Computed values

Within HSE06+BSE, Mg4S3O5 [R3] is found to have a binding energy of the lowest zero-momentum exciton of 1.324 eV and a first bright exciton energy E$_X$ of 2.802 eV.
Within HSE06+BSE, cubic InVO$_4$ [No. 216] is found to have a binding energy of the lowest zero-momentum exciton of 2.609 eV, a first bright exciton energy E$_X$ of 3.240 eV and a refractive index n at 589 nm with electron-hole interaction of 1.745.